DFT results

When CsCuHfSe3 (Cmcm) is calculated with r2SCAN+rVV10, the magnetic moment per atom is 0.0 Bohr magnetons per atom.